Calculations on GeSi2Te5 (space group P21/c) with r2SCAN+rVV10 yield a heat of formation of -0.05 eV atom⁻¹.

Calculations on ScHfPt6 (space group R-3m) with r²SCAN yield a ρ of 18.14 g cm⁻³, a decomposition energy (negative if stable) of 28 meV/atom, a cohesive energy (E_coh) of 6.68 eV atom⁻¹ and a DOS at the Fermi level of 0.57 per eV per atom.

With r2SCAN+rVV10, we obtain for HoGaBr6 (space group P-1) a cell volume per atom of 32.1 Å³/atom.

Calculations on Ba3Ru2P4 (space group P21) with r²SCAN yield a magnetic moment of 0.00 μB/atom.

With r2SCAN+rVV10, we obtain for LiMg2BiTe (space group I2_12_12_1) a bulk elastic modulus of 34 GPa.

With r²SCAN, we obtain for TiGa3Si2 (space group Pmma) a heat of formation of -0.23 eV atom⁻¹.

Calculations on TiMoCo2Ge2 (space group P-4m2) with r2SCAN+rVV10 yield a bulk elastic modulus of 196 GPa.

With r²SCAN, we obtain for Ta2Cu (space group I4/mmm) (nonmagnetic calculation) a cell volume per atom of 16.0 Å³/atom.